Computed values

LaRu12 in I4/mmm, #139, with the lattice vectors of LaFe12 / HSE / DOS within ~0.4 eV of EF 0.804 states/eV per atom
Mo6Al7 in R-3m, #166, under uniaxial strain of +2% in the [0001] direction, other dimensions fixed / HSE / DOS within ~0.4 eV of EF 0.443 states/eV per atom